Calculated properties

We ran r2SCAN+D4 on Ga3GeS3 in R-3m (remark: or more) and found that its hole effective mass in the heaviest direction is 50 m_0.
When demicheleite-(Cl) (BiSCl) in Pnma, No. 62 is calculated with r²SCAN, the hole effective mass in the heaviest direction is 1.79 m_0, the splitting between the top two valence bands at the VBM is 0.60 eV, the minimum CB to CB+1 separation ΔE_min around the CBM is 0.40 eV, the minimum energy spacing between the highest and second-highest valence bands near the band edge is 0.30 eV and the r2SCAN limited electron DOS effective mass is 1.14 m_0.
When Hg2InSe3I in C2/m, No. 12 is calculated with r2SCAN+rVV10, the hole effective mass in the heaviest direction is 2.75 m_0, the splitting between the top two valence bands at the VBM is 0.46 eV, the minimum CB to CB+1 separation ΔE_min around the CBM is 1.18 eV, the minimum energy spacing between the highest and second-highest valence bands near the band edge is 0.01 eV, the energy separation between the CBM and the opposite-spin conduction band edge is 0.00 eV and the absolute VBM offset between spin channels is 0.00 eV.
When CaBe2P2 in P-3m1, No. 164 is calculated with r²SCAN, the hole effective mass in the heaviest direction is 0.63 m_0, the splitting between the top two valence bands at the VBM is 0.00 eV, the minimum CB to CB+1 separation ΔE_min around the CBM is 1.01 eV, the minimum energy spacing between the highest and second-highest valence bands near the band edge is 0.00 eV, the energy separation between the CBM and the opposite-spin conduction band edge is 0.00 eV and the absolute VBM offset between spin channels is 0.00 eV.
We ran r²SCAN on LiCaAs in Pnma, No. 62 and found that its hole effective mass in the heaviest direction is 0.84 m_0, its splitting between the top two valence bands at the VBM is 0.08 eV, its minimum CB to CB+1 separation ΔE_min around the CBM is 0.00 eV, its minimum energy spacing between the highest and second-highest valence bands near the band edge is 0.02 eV, its energy separation between the CBM and the opposite-spin conduction band edge is 0.00 eV and its absolute VBM offset between spin channels is 0.00 eV.
When TlAuO2 in Cmcm, No. 63 is calculated with r²SCAN (remark: or more), the hole effective mass in the heaviest direction is 50 m_0.
When ZrSe2Cl2 in C2/m is calculated with r2SCAN+rVV10, the hole effective mass in the heaviest direction is 34.51 m_0, the splitting between the top two valence bands at the VBM is 0.87 eV, the minimum CB to CB+1 separation ΔE_min around the CBM is 0.25 eV, the minimum energy spacing between the highest and second-highest valence bands near the band edge is 0.68 eV, the energy separation between the CBM and the opposite-spin conduction band edge is 0.00 eV and the absolute VBM offset between spin channels is 0.00 eV.
We ran r2SCAN+rVV10 on Sn3Te2Br2 in R-3m and found that its hole effective mass in the heaviest direction is 1.30 m_0, its splitting between the top two valence bands at the VBM is 1.22 eV, its minimum CB to CB+1 separation ΔE_min around the CBM is 0.30 eV, its minimum energy spacing between the highest and second-highest valence bands near the band edge is 0.86 eV and its average in-plane electron effective mass is 0.18 m_0.
When Li3MgZn2Sb3 in Imm2, No. 44 is calculated with r²SCAN, the hole effective mass in the heaviest direction is 0.34 m_0, the splitting between the top two valence bands at the VBM is 0.01 eV, the minimum CB to CB+1 separation ΔE_min around the CBM is 0.09 eV, the minimum energy spacing between the highest and second-highest valence bands near the band edge is 0.00 eV and the largest r²SCAN effective mass of either carrier type along any direction is 0.36 m_0.
We ran r²SCAN on TlCrS2 in R3m, No. 160 and found that its hole effective mass in the heaviest direction is 1.52 m_0, its splitting between the top two valence bands at the VBM is 0.83 eV, its minimum CB to CB+1 separation ΔE_min around the CBM is 1.37 eV and its minimum energy spacing between the highest and second-highest valence bands near the band edge is 0.70 eV.
When orthorhombic CaTa2O6 is calculated with r²SCAN, the hole effective mass in the heaviest direction is 12.38 m_0, the splitting between the top two valence bands at the VBM is 0.14 eV, the minimum CB to CB+1 separation ΔE_min around the CBM is 0.07 eV, the minimum energy spacing between the highest and second-highest valence bands near the band edge is 0.00 eV, the energy separation between the CBM and the opposite-spin conduction band edge is 0.00 eV and the absolute VBM offset between spin channels is 0.00 eV.
When Cu3VTe3Se in R3m, No. 160 is calculated with r²SCAN, the hole effective mass in the heaviest direction is 0.743 m_0, the splitting between the top two valence bands at the VBM is 0.19 eV and the n-type N_v*K* is 3.0.